HSE run on Nb on W's site beside P on Se's site in free-standing monolayer 2H-WSe2 (remark: such sites, shapes and spins missed their lab check) finished: nearest-neighbor distance of the Nb atom (to P) in the 0 charge state = 2.43 Å, Bader charge on Nb (q = 0) = 1.48 e, nearest-neighbor distance of the P atom (to W) in the 0 charge state = 2.38 Å, Bader charge on P (q = 0) = -0.64 e, M_tot (spin only, q = -1) = 1 μ_B, nearest-neighbor distance of the Nb atom (to P) in the -1 charge state = 2.45 Å
r²SCAN run on 4H-SiC (P63mc) with In on 0.781% of the C sites (3.8×10²⁰ cm⁻³), periodic array of neutral dopants, site beside 4 Si (hexagonal), at the undoped r2SCAN lattice, site symmetry 3m, no spin-orbit coupling (remark: not checked against measurements; another form is close in energy, and other methods may prefer it) finished: root-mean-square matrix element for hole scattering by dopants, multiplied by the cell volume, at wavevector transfer 0.31 Å⁻¹ and 0.06 eV from the band edge = 75 eV Å³
HSE06 on r2SCAN geometries run on ZnSe (F-43m) with Al on 6.25% of the Zn sites (1.4×10²¹ cm⁻³), periodic array of neutral dopants, at the undoped r2SCAN lattice, no spin-orbit coupling (remark: not checked against measurements; the sampled k-points may miss some valleys) finished: height of the Fermi level above the conduction band bottom in the undoped crystal with the same free-electron density and a uniform neutralising background = 1.482 eV
r²SCAN run on amorphous In-Ga-Zn-O (In:Ga:Zn = 4:1:1), O atom (bonded to 2 In and 1 Ga; 3.09 Å from the defect) at an O vacancy with one H 4.2 Å away (charge -1; as H on metal; the missing O was bonded to 1 In and 2 Ga; the metals nearest to the vacant site are Zn at 1.7 Å, In at 1.8 Å, In at 2.3 Å, In at 2.4 Å and Ga at 3.5 Å) (remark: not checked against measurements; a learned potential made the glass; metals trap two of the electrons, and in HSE06 such forms are almost never as stable as charge +1; without the cell's charged background, about 0.2 eV higher per unit of positive charge; with the core hole its sign may differ) finished: initial-state contribution to the O 1s binding energy shift from the average over O atoms in the defect-free film = -0.10 eV, O 1s binding energy shift in the initial-state approximation, relative to the same atom without the defect = 0.34 eV
harmonic transition-state theory on rev-vdW-DF2 run on the reaction NH3* → NH2* + H* on Si/Ti-terminated C54-TiSi2(131) (axes a < b < c) (remark: this method missed its lab check on barriers) finished: log10(kf/s⁻¹) at 200 °C = 3.1, log10(kf/s⁻¹) at 300 °C = 4.7, log10(kf/s⁻¹) at 400 °C = 5.8, base-10 logarithm of the per-site reverse rate constant in s⁻¹ at 300 °C and unit coverages = 6.0, log10 γ at 300 °C, γ = reaction probability per gas-surface collision = 0.0
r2SCAN+rVV10 run on single Co adatom on Mo(110) with 0.25 ML Ag substituted into the top layer (remark: this method missed its lab check on metal adatoms; functionals disagree on its spin; the added element's arrangement is assumed) finished: adatom adsorption energy, E_ads = E(slab+atom) − E(slab) − E(atom) = -4.226 eV
r2SCAN+rVV10 run on MeOH adsorbed on bare α-Al2O3(1-102), adsorbed as the whole molecule, 0.82 per square nanometre finished: shortest O(adsorbate)-Al(surface) bond length = 1.91 Å, shortest hydrogen bond (O-H···O), adsorbate H to acceptor = 1.57 Å, maximum adsorption-induced O–H bond length change = 0.070 Å, maximum adsorption-induced C–O bond length change = 0.021 Å, maximum adsorption-induced C–H bond length change = -0.007 Å
r²SCAN run on amorphous In-Ga-Zn-O (In:Ga:Zn = 1:3:6), Zn atom (with a share of the trapped electrons; neighbours O at 1.98, 2.09 and 2.12 Å; nearest metal Zn at 2.55 Å; 1.58 Å from the defect) at an O vacancy (charge 0; the missing O was bonded to 1 In, 1 Ga and 2 Zn; nearest metals Zn at 1.6 Å, Zn at 1.7 Å, In at 2.2 Å, Ga at 2.4 Å and Zn at 2.8 Å) (remark: not checked against measurements; a learned potential made the glass; with the core hole its sign may differ) finished: initial-state contribution to the Zn 1s binding energy shift from the average over Zn atoms in the defect-free film = 0.65 eV, Zn 1s binding energy shift in the initial-state approximation, relative to the same atom without the defect = 0.70 eV
r²SCAN run on Pca2₁ Hf0.5Zr0.5O2, in-plane cell vectors of the polar phase's (011) plane scaled by +1% biaxial strain, own orientation of lowest energy, one special quasi-random Hf16Zr16O64 cell (remark: not checked against measurements) finished: shortest cell edge in the pseudocubic setting = 5.053 Å, pseudocubic lattice parameter bpc, with apc ≤ bpc ≤ cpc = 5.087 Å, maximum pseudocubic lattice parameter = 5.319 Å
GGA-PBEsol run on clean Si0.25Ge0.75(001)-(2×1) surface, band of the bend of SiH bonded to two Ge and Si (2 modes per cell) at the reacting site after the step PH3(g) → PH2* + H* (at the two atoms of one dimer (bare Si and bare Si)), slab model with a cell area of 2.5 nm² (remark: not checked against measurements; the product may have lower forms) finished: absolute IR intensity A per cell (E-field perpendicular to the surface) = 0.2 km/mol
ωB97M-V//ωB97X-D3(BJ) run on gaseous RuCl3F (remark: a ground state's spin is unsure) finished: ΔEST (triplet minus singlet) = 20.1 kJ mol⁻¹, energy of the quintet relative to the singlet = 15.4 kJ/mol
r²SCAN run on a-In-Zn-O (cation ratio In:Zn = 1:3), 14 O atoms (those within 4 Å of the defect) at an O vacancy (charge +2; the missing O was bonded to 3 In and 1 Zn; nearest metals In at 2.0 Å, Zn at 2.3 Å, In at 2.4 Å, In at 2.7 Å and In at 3.5 Å) (remark: not checked against measurements; a learned potential made the glass; includes a lasting rearrangement of the glass; without the cell's charged background, about 0.2 eV higher per unit of positive charge) finished: initial-state contribution to the mean oxygen 1s binding-energy shift from the same atoms in the absence of the defect = 0.14 eV
r2SCAN+rVV10 run on 2×1-reconstructed Si(001) with rebonded SB steps and no spectator adsorbates, reaction CH3* + H* → CH4(g) (recombinative desorption) at the two atoms of the upper terrace's last dimer (Si-CH3 and Si-H), 4.73 nm² simulation cell (remark: other bonds change too; the steps were kept buckled, though a level form with spins is lower in some methods) finished: zero-point vibrational contribution to the energy of reaction to the separated products = 0.00 eV
HSE06-D3(BJ)//r2SCAN+rVV10 run on otherwise H-saturated Ge(110), reaction Br* + H* → HBr(g) (recombinative desorption) at two top atoms that face each other across a trough (Ge-Br and Sn-H), 1.36 nm² simulation cell (remark: r2SCAN+rVV10 missed its lab check on barriers; no saddle was found) finished: activation energy barrier (Ea) = 2.34 eV, overall energy barrier including desorption (largest rise from any state to a later one) = 2.34 eV
LAK + defect scattering theory run on VSi2 (vanadium silicide) (space group P6_222), B(i)-Vac(V) pair, in a hole beside the vacant site (remark: not checked against measurements; only the initial slope, as a whole at.% may add far less) finished: average residual resistivity per at.% over crystal directions, dilute limit = 91.9 μΩ cm per at.%
ωB97M-V/SMD//B3LYP-D4 run on aqueous reaction Si(OH)3-OH + H3O⁺ (acid hydrolysis of the Si-O bond), 4 additional explicit H₂O, etchant at 1 mol L⁻¹, associative reaction path (remark: this method missed its lab check; probably too high, as the hydronium must stay beside the bond) finished: gas-phase ΔEel part of the activation Gibbs energy at 25 °C = -16.1 kJ mol⁻¹, continuum solvation contribution to ΔG‡ at 25 °C = 17.5 kJ mol⁻¹, vibrational zero-point term in the activation Gibbs energy at T = 25 °C = 10.1 kJ mol⁻¹, thermal enthalpy contribution to the Gibbs free energy of activation at 25 °C = -5.5 kJ mol⁻¹, −TΔS contribution to ΔG‡ at 25 °C = 63.0 kJ mol⁻¹
DD-PBE0 run on O_i in low-density a-InGaZnO4 (ρ = 4.75 g/cm³) (remark: a learned potential made the glass; not checked against measurements; a lower hop is often missed) finished: standard deviation over sites of the lowest single-hop barrier (charge -2, the spare oxide ion moves on) = 0.30 eV
GGA-PBEsol run on F solute at the Σ17(410)[001] STGB in fcc Cu, solute coverage of 1.26 nm⁻² (remark: the same calculation in r2SCAN missed its lab check) finished: minimum segregation energy over all sites, relative to the most stable bulk Cu site (negative if bound) = -1.08 eV
r²SCAN run on amorphous Ga-Zn oxide (Ga:Zn = 1:1), Zn atom (with a share of the trapped electrons; neighbours O at 1.92, 1.99 and 2.00 Å; nearest metal Zn at 2.55 Å; 1.64 Å from the defect) at an O vacancy (charge 0; the missing O was bonded to 1 Ga and 3 Zn; nearest metals Zn at 1.6 Å, Zn at 1.6 Å, Zn at 1.9 Å, Ga at 2.2 Å and Ga at 3.2 Å) (remark: not checked against measurements; a learned potential made the glass; with the core hole its sign may differ) finished: initial-state contribution to the Zn 1s binding energy shift from the average over Zn atoms in the defect-free film = 0.78 eV, Zn 1s binding energy shift in the initial-state approximation, relative to the same atom without the defect = 0.74 eV
HSE run on anatase TiO2, point defect Ni(Ti), charge -1, spin 1/2, about D2d symmetry, nucleus: Ti with 6 O at 1.93 to 2.03 Å, 2.99 Å from the atom with the most spin, mean of 4 alike (remark: hardly checked against measurements for such a metal) finished: ⁴⁷Ti principal hyperfine coupling constant (smallest in magnitude) = -0.07 MHz, intermediate-magnitude principal value of the ⁴⁷Ti hyperfine tensor = 0.50 MHz, largest-magnitude principal value of the ⁴⁷Ti hyperfine tensor = 0.58 MHz, core contribution to A_iso(⁴⁷Ti) = 0.14 MHz
r2SCAN+rVV10//rev-vdW-DF2 run on bond-breaking step that turns adsorbed SiHF into adsorbed SiF plus hydrogen adatom on Co/Si-terminated CoSi2(110) (remark: the same calculation in rev-vdW-DF2 missed its lab check) finished: activation energy from the adsorbed reactant = 0.12 eV
DD-r2SCAN run on rhombohedral LaAlO3, point defect Fe(Al), global-minimum configuration found for each charge state (remark: rough, as the host's stress is far from linear; not checked against measurements) finished: relaxation volume of the defect with charge 0 = 6.6 Å3
HISS run on O vacancy near the a-Al2O3/SnO(001) interface, d = 2.6 Å from interface 2 into a-Al2O3, local coordination 3 × Al (remark: one site in one model; one charge is only metastable; a lower structure may be missing; the same calculation in HSE06 missed its lab check) finished: energy of the +2/+1 transition level relative to the valence-band edge of SnO = 0.63 eV
r2SCAN+rVV10 run on NH2/NH-terminated β-Si3N4(0001) (6.0 NH2 nm⁻², 6.0 NH nm⁻²), band of the antisymmetric N-H stretch of NH2 bonded to Hf (2 modes per cell) at the reacting site after the step N-Hf(NH2)(NMe2)2* + NH3 → N-Hf(NH2)2(NMe2)* + HNMe2 (earlier: Hf(NMe2)4 binds at N-H and loses NMe2 as HNMe2, then NH3 replaces the grafted group's NMe2 with NH2, releasing HNMe2), slab model with a cell area of 1.5 nm² (remark: the product may have lower forms) finished: mean bond distance of the stretching bonds = 1.012 Å, interatomic force constant along the bond axis, from the Cartesian Hessian = 41.7 eV/Å²
GGA-PBEsol run on Ni, vacancy-assisted diffusion of substitutional tungsten on nickel sites, path: the lowest for long-range travel finished: migration energy = 1.32 eV
HISS run on Si on Hf's site near the interface of Hf0.5Zr0.5O2/SiO2 on Si(001), 0.8 Å into the amorphous SiO2 from interface 2, the first interface of SiO2 with Hf0.5Zr0.5O2, at a site bonded to 5 O, Fermi level at the VBM of Si, against Si and hcp Hf (remark: one site in one model; includes a wider rearrangement of the stack; not converged with the cell's size; a hybrid's energy for a metal is a doubtful reference; not checked against measurements) finished: E_f (q = 0) = 2.61 eV
r²SCAN run on amorphous In-Zn oxide (In:Zn = 1:1), O atom (bonded to 2 In and 2 Zn; 2.63 Å from the defect) at interstitial H (charge +1; as a hydroxyl; nearest metals Zn at 2.3 Å, Zn at 2.3 Å, Zn at 2.6 Å, Zn at 2.9 Å and In at 3.0 Å) (remark: such values missed their lab check; a learned potential made the glass) finished: C_Q (e²qQ/h) of ¹⁷O = -1.37 MHz, EFG asymmetry parameter η = 0.52
GGA-PBEsol run on α-cristobalite SiO2(101) surface with 4.9 single silanol groups per nm², band of the C-H stretch of CH bonded to two C and O (2 modes per cell) at the reacting site after the step O-SiMe3* + [AlMe2(OiPr)]2 → O-Al2Me3(OiPr)2* + SiMe4 (earlier: SiMe3(NMe2) binds at O-H and loses NMe2 as HNMe2), slab model with a cell area of 1.6 nm² (remark: the product may have lower forms) finished: mean bond distance of the stretching bonds = 1.108 Å
RPBE//rev-vdW-DF2 run on the reaction H2O* + I* → HI* + OH* on Ni/Si-terminated NiSi(010) (axes b < a < c) (remark: not checked against measurements) finished: energy change of the surface reaction, each species adsorbed on its own = 0.47 eV
PBEsol on HSE06 geometries run on AlN (aluminum nitride), Si(Al)-V(Al) pair, charge 0, spin 1, about C1 symmetry, nucleus: Al with 4 N at 1.87 to 1.90 Å, 1.87 Å from the atom with the most spin (remark: the isotropic part lacks core polarization) finished: ²⁷Al isotropic hyperfine coupling constant = -11.6 MHz, ²⁷Al dipolar hyperfine coupling b (A∥ = a_iso + 2b) = 0.40 MHz
GGA-PBEsol run on Cd-substituted ZnO in the layered hexagonal phase, kept flat, with Cd at 8.33% cation-site occupancy, in-plane lattice fixed to that of wurtzite (0001) at +1% biaxial strain, one Zn44Cd4O48 special quasirandom structure (remark: not checked against measurements) finished: a = 3.292 Å, c lattice parameter = 4.847 Å
GGA-PBEsol run on supported Fe_4 cluster on bare RuAl(110), lowest-energy structure found, unreacted with the surface (remark: the same calculation in r2SCAN+rVV10 missed its lab check) finished: −E_form per atom of the adsorbed cluster, relative to isolated adatoms (positive = stable) = 0.17 eV, dissociation energy for loss of one atom as an isolated adatom = 0.47 eV, formation energy per atom with respect to bulk metal = 0.75 eV, energy released per atom on forming the adsorbed cluster from free gas-phase atoms (positive if exothermic) = 4.91 eV, fragmentation energy, N → 2 + 2 atoms, both fragments adsorbed = 0.57 eV